r²SCAN predicts that KHC₄O₄Cl₂ (P1) (remark: signs depend on the cell's orientation) has an e11 coefficient of 0.04 C m⁻², an e12 coefficient of 0.01 C m⁻², an e13 coefficient of 0.01 C m⁻², an e14 coefficient of 0.00 C m⁻², an e15 coefficient of -0.11 C m⁻² and an e16 coefficient of 0.00 C m⁻². r²SCAN gives alpha-Mg₂V₂O₇ (P2₁/c) a closest V–O contact distance of 1.64 Å and a closest Mg–O contact distance of 2.02 Å. r²SCAN+U gives Sr3InCrO6 (R-3c) an average on-site force constant of Sr of 126 N/m, an average on-site force constant of In of 255 N/m, an average on-site force constant of Cr of 377 N/m and an average on-site force constant of O of 153 N/m. r²SCAN predicts that Hf7ZrO16 (P-1) (at 600 K) has a frequency below which phonons contribute 50% of κL in 100 nm grains of 78 cm-1 and a frequency below which phonons contribute 90% of κL in 100 nm grains of 410 cm-1.